Computed values

Compound & System & Method & Remark & Adsorbate-induced shift in the spin moment of the FM slab [μB per molecule] \\
\hline
clean nickel (111) surface & ordered monolayer of the amine C4H11N (R-NH2 → RNH2*, R = butyl), molecules packed at 3.85 per nm², 1 to a cell & BEEF-vdW on rev-vdW-DF2 geometries & not checked against measurements; uncertain by about 0.2 μB & -0.2 \\
clean cobalt (0001) surface & ordered monolayer of the phosphonic acid C6H6F9O3P (R-PO(OH)2 → RPO3H* + ½ H2, R = 1H,1H,2H,2H-perfluorohexyl), molecules packed at 2.72 per nm², 1 to a cell & r2SCAN+rVV10 on rev-vdW-DF2 geometries & not checked against measurements; uncertain by about 0.2 μB & 0.7 \\